Computed values

DFT-r2SCAN run on RbTl(CO3)2 (C2/c, no. 15) finished: hole effective mass along [010] = 1.6 mₑ, m* of holes at 2° from the a-axis = 2.1 mₑ, mh* (2° from c*) = 46 mₑ
DFT-r2SCAN run on Cs3LuSb2O6 (P-3m1, no. 164) finished: valence-band hole effective mass within the ab plane = 1.0 mₑ, effective mass of holes in the c direction = 1.5 mₑ
DFT-r2SCAN run on KAlGe2O6 (C2/c) finished: hole eff. mass (6° from bc-plane normal) = 4.0 mₑ, valence-band hole effective mass at an angle of 6° to c = 10 mₑ, hole effective mass along [010] = 11 mₑ
DFT-r2SCAN run on CaGdAgF6 (P-6, no. 174) finished: valence-band hole effective mass within the ab plane = 26 mₑ, effective mass of holes in the c direction = 13 mₑ